| formula | functional | remark | decadic logarithm of k∞ in s⁻¹ at a temperature of 200 °C | decadic logarithm of k∞ in s⁻¹ at a temperature of 300 °C | decadic logarithm of k∞ in s⁻¹ at a temperature of 400 °C |
|---|---|---|---|---|---|
| gas-phase reaction Zr(vinyl)(NMe2)3 → ZrH(NMe2)3 + C2H2 | transition-state theory on ωB97M(2)//PBE0-D3(BJ) | not checked against measurements | -7.8 | -4.1 | -1.4 |
| the gas-phase reaction Hf(NiPr2)4 → Hf(NHiPr)(NiPr2)3 + propene | transition-state theory on r2SCAN-D4//PBE0-D3(BJ) | not checked against measurements | -16.6 | -11.4 | -7.8 |
| gas-phase reaction AlCl2(NMe2) → AlHCl2 + MeN=CH2 | transition-state theory on r2SCAN-D4//PBE0-D3(BJ) | not checked against measurements; the saddle lies below the separated products | -3.2 | -0.3 | 1.8 |
| gas-phase reaction SnH3Et → SnH2 + C2H6 | transition-state theory on ωB97M(2)//PBE0-D3(BJ) | not checked against measurements | -12.0 | -7.5 | -4.3 |
| gas-phase reaction GaCl2(NiPr2) → GaHCl2 + iPrN=CMe2 | transition-state theory on ωB97M(2)//PBE0-D3(BJ) | not checked against measurements | -3.6 | -0.6 | 1.5 |
| the gas-phase reaction AlEtCl2 → AlHCl2 + C2H4 | transition-state theory on ωB97M(2)//PBE0-D3(BJ) | not checked against measurements | -5.6 | -2.4 | -0.1 |
| gas-phase reaction SiF3(NEt2) → SiF3(NHEt) + C2H4 | transition-state theory on PBE0-D3(BJ) | not checked against measurements | -20.2 | -14.3 | -10.1 |
| gas-phase reaction Sn(OiPr)2 → SnH(OiPr) + Me2CO | transition-state theory on CCSD(T)//PBE0-D3(BJ) | not checked against measurements; the saddle lies below the separated products | 0.1 | 2.5 | 4.1 |
| gas-phase reaction SiH3(NHiPr) → SiH4 + HN=CMe2 | transition-state theory on r2SCAN-D4//PBE0-D3(BJ) | not checked against measurements | -18.4 | -12.9 | -9.0 |
| the gas-phase reaction TiCl3(OtBu) → TiCl3(OH) + Me2C=CH2 | transition-state theory on ωB97M-V//PBE0-D3(BJ) | not checked against measurements | -3.7 | -0.7 | 1.5 |
| gas-phase reaction MoH(NMe2)3 → Mo(NMe2)2 + HNMe2 | transition-state theory on CCSD(T)//PBE0-D3(BJ) | not checked against measurements; the saddle lies below the separated products; a ground state's spin is unsure; the products need a change of spin | -5.1 | -2.0 | 0.3 |
| gas-phase reaction SiF3(O2CH) → SiHF3 + CO2 | transition-state theory on r2SCAN-D4//PBE0-D3(BJ) | not checked against measurements | -10.7 | -6.6 | -3.7 |
| gas-phase reaction CrO2(OiPr)2 → CrO2H(OiPr) + Me2CO | transition-state theory on r2SCAN-D4//PBE0-D3(BJ) | not checked against measurements | -8.3 | -4.4 | -1.7 |
| gas-phase reaction Zr(NMe2)3(OMe) → ZrH(NMe2)3 + HCHO | transition-state theory on PBE0-D3(BJ) | not checked against measurements; the saddle lies below the separated products | -13.9 | -9.1 | -5.7 |
| gas-phase reaction Ta(OtBu)5 → Ta(OH)(OtBu)4 + Me2C=CH2 | transition-state theory on ωB97M-V | not checked against measurements | -9.1 | -5.1 | -2.3 |
| gas-phase reaction GaH2Me → GaH + CH4 | transition-state theory on ωB97M(2)//PBE0-D3(BJ) | not checked against measurements | -16.8 | -11.4 | -7.5 |
| the gas-phase reaction Hf(NHEt)(NMe2)3 → Hf(NH2)(NMe2)3 + C2H4 | transition-state theory on r2SCAN-D4//PBE0-D3(BJ) | not checked against measurements | -16.3 | -11.2 | -7.5 |
| gas-phase reaction Si2H6 → SiH(SiH3) + H2 | transition-state theory on ωB97M-V//PBE0-D3(BJ) | not checked against measurements; the saddle lies below the separated products | -9.0 | -4.9 | -2.0 |
| gas-phase reaction Mg(OEt)2 → Mg(OH)(OEt) + C2H4 | transition-state theory on r2SCAN-D4//PBE0-D3(BJ) | not checked against measurements | -14.0 | -9.1 | -5.7 |
| gas-phase reaction ZnMe(OiPr) → ZnHMe + Me2CO | transition-state theory on CCSD(T)//PBE0-D3(BJ) | not checked against measurements | -2.2 | 0.6 | 2.5 |
| the gas-phase reaction Ti(tBu)(NMe2)3 → TiH(NMe2)3 + Me2C=CH2 | transition-state theory on r2SCAN-D4//PBE0-D3(BJ) | not checked against measurements | -3.1 | -0.2 | 1.8 |
| the gas-phase reaction SeH(NH2) → Se + NH3 | transition-state theory on ωB97M(2)//PBE0-D3(BJ) | not checked against measurements; the products need a change of spin | -4.5 | -1.4 | 0.8 |
| gas-phase reaction AsH2(OtBu) → AsH + tBuOH | transition-state theory on CCSD(T)//PBE0-D3(BJ) | not checked against measurements; the products need a change of spin | -9.1 | -5.1 | -2.4 |
| the gas-phase reaction Si(NMe2)3(NEt2) → Si(NHEt)(NMe2)3 + C2H4 | transition-state theory on ωB97M-V//PBE0-D3(BJ) | not checked against measurements | -18.7 | -13.1 | -9.2 |